Calculated properties

A Ga atom (bonded to 4 O; 3.06 Å from the defect) at an O vacancy (charge +2; the missing O was bonded to 1 Ga and 2 Zn; nearest metals Ga at 2.0 Å, Ga at 3.0 Å, Zn at 3.0 Å, Zn at 3.0 Å and Ga at 3.1 Å) in non-crystalline InGaZnO4 formed by cooling at 270 kelvin per picosecond was studied in r²SCAN (remark: not checked against measurements; a learned potential made the glass; includes a lasting rearrangement of the glass; without the cell's charged background, about 0.2 eV higher per unit of positive charge; with the core hole its sign may differ), where its initial-state Ga 1s core-level binding energy shift relative to the Ga average in the defect-free film equals 0.73 eV and its initial-state ΔBE(Ga 1s) vs. the same atom without the defect equals 0.10 eV.